Computed values

Q: What does DFT (r2SCAN) give for magnesium diffusion along the Σ5 (210)[001] symmetric tilt grain boundary in fcc rhodium (remark: this method missed its lab check)?
A: The segregation energy from its most stable site in bulk Rh (negative if bound) is -0.43 eV.